rhombohedral GaAlO3 (#161), P = 5 GPa; PBEsol; electron effective mass 0.34 electron masses
tetragonal Al4PAsSb2 (#82); LDA (remark: doubtful); electron effective mass 0.31 electron masses
monoclinic HfPtS4 (#10); PBE+D3(BJ); electron effective mass 0.41 electron masses
monoclinic BaPbZr2O6 (#8), ε_biax = -1.5% in the (100) plane; mBJ; electron effective mass 0.72 electron masses
monoclinic SiGe3O8 (#5), uniaxial ε_[100] = +3%, ε⊥ = 0; r²SCAN; electron effective mass 0.50 electron masses
InSe, sheet, +2% uniaxial strain along a shortest lattice vector; PBEsol; electron effective mass 0.32 electron masses
rhombohedral Mg2PBr (#160), ε_biax = -3% in the (11-20) plane; PBEsol (remark: doubtful: the gap is so narrow that the bands may be inverted); electron effective mass 0.15 electron masses
tetragonal Sn5MgO6 (#99), P = 2 GPa; PBE+D3(BJ) (remark: doubtful: the gap is so narrow that the bands may be inverted); electron effective mass 0.29 electron masses
rhombohedral GeBiSbS4 (#160); rev-vdW-DF2 (remark: doubtful: the gap is so narrow that the bands may be inverted); electron effective mass 1.30 electron masses
monoclinic ScGa2AlO6 (#8); LDA; electron effective mass 0.33 electron masses
K3Cd2Cl7 (I4/mmm), -1.5% biaxial strain in the (100) plane; PBE; electron effective mass 0.44 electron masses
rhombohedral gallium phosphide (#166), ε_biax = -0.8% in the (10-10) plane; mBJ (remark: doubtful); electron effective mass 0.34 electron masses; vs expt.: GaP (F-43m): electron mass 0.25 m_e (n-type, cyclotron mass, B along [100], pulsed-field cyclotron resonance)